formula	space group	case	theory	remark	result
tetragonal Ag9In2Bi	P4/mmm	neutral point defect V_Ag (site 1 of 4), 24-atom host supercell, chemical potentials taken from the elemental phases	DFT (PBEsol)	-	formation energy 0.56 eV
rhombohedral CaC6(10-10) surface	-	film thickness 6.2 Å	PBEsol+D3(BJ)	doubtful: it includes the strain energy of another functional's geometry	surface energy 2.98 J/m2